Simulation summary

WRh5 in P-62m, (10-10) surface, 16.3 Å film | r2SCAN+D3(BJ)-ATM+SOC (remark: doubtful: it includes the strain energy of another functional's geometry) | surface energy: 3.08 J m-2